| formula | symmetry | case | method | result |
|---|---|---|---|---|
| Ag9In2Ga | P4/mmm | neutral interstitial In, 24 atoms per supercell, pure elements as reference | MACE-MPA-0 (machine-learned potential) | formation energy E_f 3.0 eV |
| SrCa11 | P4/mmm | substitutional Ba on the Ca site (site 3 of 5), 1 out of 22 | PET-OMAD-S (machine-learned potential) | substitution energy E_sub 0.1 eV |
| Ba2PtZn2 | C2/m | - | HSE03 | DOS within ~0.4 eV of EF 0.587 states/eV per atom |
| Li2ZnGeO4 | Pmn21 | neutral Ge-on-Zn antisite defect, periodic cell with 32 atoms | r2SCAN meta-GGA | mean outward displacement of first-shell atoms from the defect site 0.083 Å; max. displacement of host atoms 0.293 Å |
| Ca3La2 | R-3m | - | r2SCAN+SOC | DOS within ~0.2 eV of EF 1.213 states/eV per atom |
| VPtS4 | C2/m | 2D sheet, 2L | r2SCAN+rVV10 | workfunction 6.2 eV |
| InCdTiCl6 | P312 | (11-20) surface, 13.2 Å film | HSEsol | computed E_gap 2.6 eV |
| BaCuP2O7 | P-1 | - | HSE12 | computed energy gap between occupied and unoccupied states 4.995 eV; maximum site-projected spin moment 0.824 μ_B |
| WSe3 | P21/m | - | r2SCAN+rVV10 | a 3.325 Å; cell length b 7.848 Å; lattice parameter c 6.551 Å; mass per unit volume 8.450 g/cc; average nearest-neighbor distance 2.579 Å; avg. distance from Se to its 2 NNs 2.594 Å |
| Na2LiTaS4 | P-42m | substitutional Mo on the Ta site, 1 out of 4 | HSE06 hybrid DFT | substitution energy E_sub 2.5 eV |
| RbCdInI6 | P312 | - | HSE06 hybrid DFT | E_f -0.9 eV per atom |
| Fe2P2O7 | P21/c | (010) face, 4.9 Å thick | r2SCAN meta-GGA | electron affinity (EA) 3.9 eV |